MVS predicts that AuCs5O2Te (P4/mmm) has an electron effective mass of 1.06 electron masses.
DFT-PBEsol predicts that Mn5Mo2 (I4/mmm) (remark: doubtful) has a bulk modulus of 155 GPa.
DFT-PBEsol gives CuAl2-type iron distannide (-2.4% biaxial strain in (001), no Poisson relaxation) a magnetic moment of 0.42 μB per atom.
GFN1-xTB (tight binding) predicts that HfTi3O8 (Immm) (+0.8% uniaxial strain along [100]) (remark: doubtful) has an electron effective mass of 1.35 electron masses.